Computed values

When a (11-20)-oriented surface of trigonal Zn2SrSb2 [#164] (6.7 Å thin film) is calculated with GGA-PBEsol, the mean distance to the nearest neighbour is 2.769 Å, the distance between the film's outermost nuclei is 4.853 Å and the shortest distance between two atoms is 2.627 Å.
When Pb on the Ga site (site 1 of 2) in trigonal Ga2InP3 [#156] (1/8 substitution) is calculated with GGA-PBEsol, the lattice constant a is 4.006 Å, the lattice constant c is 9.784 Å, the mean distance from the doped site to its 4 nearest neighbours is 2.647 Å and the change in volume per atom is 3.900 %.
We ran GGA-PBE on a (11-20)-oriented surface of hexagonal NbZrN2 [#187] (6.1 Å thin film) and found that its density of states within about 0.2 eV of the Fermi level is 0.552 states/eV per atom.
We ran PBE+D3(BJ) on a two-dimensional crystal of tetragonal yttrium oxide iodide [#129] (3 layers thick) and found that its theoretical smallest direct gap is 3.699 eV.
We ran PET-OMat-S (machine-learned potential) on Zn on the Al site in trigonal AlInYN3 [#156] (1/9 substitution) and found that its substitution energy is 2.58 eV.
We ran LDA on a two-dimensional crystal of 2H-tungsten(IV) telluride (1 layer thick) and found that its theoretical smallest direct gap is 1.119 eV.
When Li3PSe3S [Cm] is calculated with SevenNet-0+D3(BJ) (machine-learned potential), the volume is 20.9 Å³ per atom.
When a neutral vacancy on the Ge sublattice (site 1 of 2) in monoclinic SnHfGe2O8 [#5] (supercell of 24 atoms) is calculated with r²SCAN, the theoretical widest gap near the Fermi level is 1.848 eV and the theoretical gap between filled and empty levels is 1.362 eV.